DFT results

rMS-RPBEl run on SrPt2Al9 (#191) finished: mean atomic volume = 19.5 Å³/atom